First-principles data

An ordered monolayer of the silanetriol C4H12O3Si (O-H* + R-Si(OH)3 → O-Si(OH)2R* + H2O, R = butyl) on hydroxylated (-111) surface of monoclinic HfO2, with 2.3 terminal and 2.3 bridging OH per square nanometre (4.58 molecules per nm², 2 per cell) was studied in r2SCAN+rVV10 on rev-vdW-DF2 geometries (remark: not checked against measurements; the silanes aren't cross-linked), where its reaction energy per molecule (from the uncoated surface and the gas, negative if favourable) equals -1.48 eV.
An ordered monolayer of the alcohol C4H10O (R-OH → RO* + ½ H2, R = butyl) on pristine Cu(100) (5.26 molecules per nm², 2 per cell) was studied in rev-vdW-DF2 (remark: not checked against measurements), where its reaction energy per molecule (from the uncoated surface and the gas, negative if favourable) equals -0.69 eV, its reaction energy per area (from the uncoated surface and the gas, negative if favourable) equals -3.6 eV/nm² and its work function of the uncoated surface equals 4.81 eV.
An ordered monolayer of the sulfonic acid C4H10O3S (R-SO3H → RSO3* + ½ H2, R = butyl) on pristine Ir(111) (4.49 molecules per nm², 2 per cell) was studied in optB88-vdW on rev-vdW-DF2 geometries (remark: not checked against measurements; a thicker slab probably binds a little more strongly), where its reaction energy per molecule (from the uncoated surface and the gas, negative if favourable) equals -1.41 eV.
An ordered monolayer of the thiol C11H25NS (R-SH → RS* + H*, R = 11-aminoundecyl, H* on a surface anion) on pristine (10-10) face of GaN (2.43 molecules per nm², 2 per cell) was studied in rev-vdW-DF2 (remark: not checked against measurements), where its reaction energy per molecule (from the uncoated surface and the gas, negative if favourable) equals -3.57 eV and its reaction energy per area (from the uncoated surface and the gas, negative if favourable) equals -8.7 eV/nm².